Computed values

transition-state theory on r2SCAN+rVV10 (no better than guessing on published processes) predicts that the initial uptake of HfCl4 after the inhibitor 3-hexyne (100 Pa; a full layer wherever it stays) on bare Ru(0001) versus amorphous HfO2 with 6.7 OH per nm² (precursor at 10 Pa) (remark: this method missed its lab check on sticking probabilities; first steps on ideal surfaces, not a film's selectivity; one patch of a glass that a learned potential made; the limits are for a further step that takes 1 s or no time; this approach missed its lab check on selectivity; uptake on HfO2 may be too high; uptake on Ru(0001) is rough) has a lower limit of log10 of the uptake-rate ratio Ru(0001)/HfO$_{2}$ at 150 °C of -20.5, a lower limit of log10 of the uptake-rate ratio Ru(0001)/HfO$_{2}$ at 250 °C of -19.8, a lower limit of log10 of the uptake-rate ratio Ru(0001)/HfO$_{2}$ at 350 °C of -19.4, an upper bound of log_10(r_Ru(0001)/r_HfO$_{2}$), r = uptake rate, at 150 °C of -11.4, an upper bound of log_10(r_Ru(0001)/r_HfO$_{2}$), r = uptake rate, at 250 °C of -10.1 and an upper bound of log_10(r_Ru(0001)/r_HfO$_{2}$), r = uptake rate, at 350 °C of -9.2.